When Rb5AuO2Te (space group P4/mmm) (same cell size and shape as Rb5AgO2Te) is calculated with hybrid DFT (HSE06) (remark: without LO-TO splitting), the highest optical phonon frequency at Γ is 577 cm^-1. When CsAuO2 (space group C2/m) is calculated with DFT (r2SCAN) (remark: doubtful: two programs disagree under PBEsol), the extinction coefficient at 193 nm is 0.936. We ran hybrid DFT (HSE06) on BaCuAs2 (space group Cmcm) (under biaxial strain of -1.5% in the (001) plane) and found that its calculated electronic band gap is 0.0 eV. We ran DFT (r2SCAN) on Fr2Ag2TiTe4 (space group C222) and found that its average high-frequency dielectric constant is 5.831 and its n_avg (long-wavelength limit, mean over directions) is 2.415. We ran DFT-LDA on Cr3N2 (space group R-3m) (-1.6% strain applied along the [1-100] axis) and found that its N(E) within ~0.2 eV of E_F is 0.766 states/eV per atom. When Mg2Zn3CdS2Se4 (space group P1) (under biaxial strain of -3% in the (100) plane) is calculated with DD-RSH-CAM, the calculated electronic band gap is 3.5 eV. We ran DFT (PBEsol) on RbKS5 (space group Cm) (under 4.5 GPa pressure) and found that its atomic volume is 23 Å³/atom. When ScAs3Se6 (space group R3m) (same cell size and shape as ScSb3Se6) is calculated with r²SCAN0, the calculated electronic band gap is 1.4 eV.